First-principles data

c-Si, Ga–Ni complex (Ga_Si–Ni_i) | HSE06 (remark: shallow levels aren't counted) | highest thermodynamically stable charge state: 0 e | min. stable charge state: -1 e
wurtzite GaN (P63mc), Ge on Ga's site next to Li on Ga's site | HSE06 (remark: shallow levels aren't counted) | highest thermodynamically stable charge state: 1 e | min. stable charge state: -1 e
monoclinic HfO2 (P21/c), La–Ta complex (LaHf–TaHf) | HSE06 (remark: the host may rearrange around La_Hf–Ta_Hf(+2); shallow levels aren't counted) | highest thermodynamically stable charge state: 2 e
monoclinic ZrO2, Nb–vacancy complex (NbZr–VO) | HSE06 (remark: shallow levels aren't counted) | highest thermodynamically stable charge state: 3 e | min. stable charge state: -3 e
4H-SiC, S–N complex (S_C–N_i) | HSE06 (remark: shallow levels aren't counted) | highest thermodynamically stable charge state: 1 e | min. stable charge state: -1 e
ordered Hf0.5Zr0.5O2 (Pc), Sr–Sr complex (SrHf–SrHf), chemically ordered alloy | HSE06 (remark: the host may rearrange around Sr_Hf–Sr_Hf(+1); a lower state of Sr_Hf–Sr_Hf(+1) may be missing; shallow levels aren't counted) | highest thermodynamically stable charge state: 1 e
wurtzite ZnO (P63mc), Sn–Sn complex (SnZn–SnZn) | HSE06 (remark: Sn_Zn–Sn_Zn(+4) may not be converged; shallow levels aren't counted) | highest thermodynamically stable charge state: 4 e